compound & symmetry & functional & E$_{f}$ [eV/atom] & experiment \\
\hline
Ba$_{7}$Bi$_{8}$Cl$_{40}$Te & P2 & HSEsol & -1.59 & - \\
Sc$_{2}$Si$_{4}$Ti$_{3}$ & Pnma & LDA & -0.91 & - \\
tin sesquioxide & R$\bar{3}$ & HSE06 & -1.47 & - \\
α-rhombohedral boron & - & r2SCAN & 0.00 & B (amorphous): formation enthalpy 0.9 kcal/mol (298 K) \\
K$_{2}$MgO$_{4}$ & I$\bar{4}$2d & r2SCAN & -1.43 & - \\
Ba3PtZrS6 & Cc & r2SCAN & -1.94 & - \\
PTFE & Pnma & r2SCAN+rVV10 & -1.51 & - \\
C$_{56}$La$_{9}$ & C2/m & r2SCAN+rVV10 & -0.15 & - \\